Calculated properties

ordered Hf$_{0.25}$Zr$_{0.75}$O$_{2}$ (space group P-42m) by DFT (PBEsol) (remark: doubtful: it includes the strain energy of another functional's geometry) -> energy relative to the ordered Amm2 structure 0.263 meV per atom
WMoS$_{3}$O (space group Imm2) by TPSS (remark: doubtful: it includes the strain energy of another functional's geometry) -> energy relative to the ordered Amm2 structure 43.54 meV per atom
WFe2B3 (space group C2/m) by r2SCAN meta-GGA (remark: doubtful: it includes the strain energy of another functional's geometry) -> energy relative to the ordered Amm2 structure 11.24 meV per atom
ordered In$_{0.5}$Ga$_{0.5}$P$_{0.75}$Sb$_{0.25}$ (space group Amm2), Pm ordering by DFT (PBEsol) -> energy relative to the ordered Amm2 structure 4.079 meV per atom
ordered In$_{0.75}$Ga$_{0.25}$P (space group P-43m) by DFT (PBEsol) -> energy relative to the ordered Amm2 structure -7.136 meV per atom
BAl$_{3}$As$_{4}$ (space group P-43m) by GFN1-xTB (tight binding) -> energy relative to the ordered Amm2 structure -29.78 meV per atom
WCr$_{2}$B$_{3}$ (space group Cmcm) by PBE+rVV10L (remark: doubtful: it includes the strain energy of another functional's geometry) -> energy relative to the ordered Amm2 structure -4.238 meV per atom
ordered Ba$_{0.5}$Sr$_{0.5}$ZrO$_{3}$ (space group P4/mmm) by r2SCAN meta-GGA (remark: doubtful: it includes the strain energy of another functional's geometry) -> energy relative to the ordered Amm2 structure 1.787 meV per atom